{"formula": "Ni7Ta3 (1 -1 0) surface", "sg": "P-1", "case": "spin-restricted", "xc": "r2SCAN", "E_vac − E_F [eV]": 4.63}
{"formula": "Sc6AsS5", "sg": "C2/m", "xc": "the RPA on the rivals' mixture (on r²SCAN's orbitals)", "RPA energy with respect to decomposition products [meV/atom]": 14}
{"formula": "Tl2Te3", "sg": "Cc", "xc": "HSE06", "calculated energy band gap [eV]": 0.74, "experiment": "Tl2Te3 (C2/c): band gap 0.7 eV"}
{"formula": "IrNiZr (21-30) surface", "sg": "P63/mmc", "case": "spin-restricted", "xc": "r2SCAN", "E_vac − E_F [eV]": 3.94}
{"formula": "VSr2N3", "sg": "C2/c", "xc": "r2SCAN", "density ρ [g/cm³]": 4.62, "signed distance to the hull of all other phases (positive above) [meV/atom]": -206, "cohesive energy [eV/atom]": 5.13}
{"formula": "V4Ni2O9 (0 1 0) surface", "sg": "Cc", "case": "on: anion", "xc": "r²SCAN+U", "CH3 adsorption energy at an anion site [eV]": 0.30}
{"formula": "AlBiSe3", "sg": "Ama2", "xc": "r²SCAN, over all directions", "m_e* [m_e]": 0.36}
{"formula": "Au2CuSr3", "sg": "Pnma", "xc": "r²SCAN+rVV10", "V/N [A^3/atom]": 28.7}
{"formula": "TiPtSr2O6", "sg": "I4/m", "case": "H in an interstitial position (H_i)", "xc": "the study of a defect (r²SCAN, against HSE06's band edges)", "ΔE_f of the defect at midgap under optimal growth conditions for its formation [eV]": 1.31}
{"formula": "PrSi (1 0 1) surface", "sg": "Pnma", "xc": "r2SCAN", "E_vac − E_F [eV]": 2.38}
{"formula": "brookite (TiO2)", "case": "Ga-on-Ti substitution (GaTi)", "xc": "the study of a defect (r²SCAN, against HSE06's band edges)", "ΔE_f of the defect at midgap under optimal growth conditions for its formation [eV]": 0.72, "defect formation energy at mid-gap on the lowest-energy site under the most favorable growth conditions [eV]": 0.72}
{"formula": "Na2CdSiO4", "sg": "I-42m", "case": "neutral O vacancy, O-rich", "xc": "r2SCAN", "E_form [eV]": 5.11}
{"formula": "CuB2C8N8", "sg": "C2/m", "xc": "r²SCAN+rVV10", "modulus of elasticity in shear [GPa]": 9, "E [GPa]": 23}
{"formula": "chalcopyrite BeSiSb2", "xc": "HSEsol", "V/N [A^3/atom]": 23.8}
{"formula": "GeV2O6", "sg": "P42/mnm", "xc": "HSE06", "calculated energy band gap [eV]": 2.71}
{"formula": "Zr3ON (1 3 1) surface", "sg": "C2/m", "xc": "r2SCAN", "remark": "on (131), next to Zr", "activation barrier E_a for H2(ads) dissociation calculated with the r2SCAN functional [eV]": 0.27, "r2SCAN transition-state energy for H2 dissociation [eV]": -0.15, "E_FS(H2 dissociation, adjacent fragments, r²SCAN) [eV]": -1.26}
{"formula": "Ni2BiPbO6", "sg": "R3", "xc": "r2SCAN", "heat of formation [eV/atom]": -1.08}
{"formula": "Rh7Ru5", "sg": "Amm2", "xc": "r²SCAN+rVV10", "net spin moment [Bohr magnetons per atom]": 0.00}
{"formula": "NiTbGe (1 0 1) surface", "sg": "Pnma", "xc": "RPBE", "H adsorption energy (RPBE) [eV]": -0.67, "E_ads of CO (RPBE) [eV]": -1.674, "RPBE ΔΔE_ads (H − CO) [eV]": 1.00}
{"formula": "BeRbPO4", "sg": "Pna21", "xc": "HSE06", "net spin moment [Bohr magnetons per atom]": 0.00}
{"formula": "elpasolite-type N2H8NaInF6", "xc": "r2SCAN", "net spin moment [Bohr magnetons per atom]": 0.00}
{"formula": "tetragonal SnBaF4 (0 0 1) surface", "xc": "HSE06, as a correction to r²SCAN+rVV10", "HSE06-calculated ionization energy (IE) [eV]": 6.11, "electron affinity χ of the lowest-energy surface calculated with HSE06 [eV]": 1.69}
{"formula": "CdAgBr3 (1 1 0) surface", "sg": "P21", "xc": "r²SCAN+D4", "E_surf [J m-2]": 0.20}
{"formula": "KMgBO3", "sg": "P213", "xc": "r2SCAN", "density ρ [g/cm³]": 2.57, "signed distance to the hull of all other phases (positive above) [meV/atom]": 1, "cohesive energy [eV/atom]": 5.51, "experiment": "density 2.543 g/cm³ (powder, X-ray density, X-ray diffraction)"}
{"formula": "Cs5P2I", "sg": "I4/mcm", "xc": "r²SCAN+rVV10", "density ρ [g/cm³]": 4.03, "signed distance to the hull of all other phases (positive above) [meV/atom]": 9, "cohesive energy [eV/atom]": 2.33}
{"formula": "Sc2NiIn2Sn4", "sg": "Cmmm", "case": "(130) surface, no spin", "xc": "r²SCAN+rVV10", "E_vac − E_F [eV]": 4.32}
{"formula": "PdYbH3", "sg": "Pm-3m", "xc": "r2SCAN", "calculated energy band gap [eV]": 0.00}
{"formula": "ZrHf", "sg": "P-6m2", "case": "face: (1 1 0)", "xc": "r2SCAN", "surface energy γ of the (110) face with its energetically favored termination [J m-2]": 1.93, "work function Φ of the (110) surface (lowest-energy termination) [eV]": 4.26}
{"formula": "Ba3AsP2", "sg": "P-62m", "xc": "r²SCAN+rVV10", "V/N [A^3/atom]": 34.0}
{"formula": "CuZr4O2 (0 1 0) surface", "sg": "Cmcm", "xc": "r2SCAN", "E_vac − E_F [eV]": 3.30}
{"formula": "K6OTe2", "sg": "Fm-3m", "xc": "r²SCAN+rVV10", "net spin moment [Bohr magnetons per atom]": 0.00}
{"formula": "Pd12Mn3Zr", "sg": "P4/mmm", "xc": "r2SCAN", "heat of formation [eV/atom]": -0.49}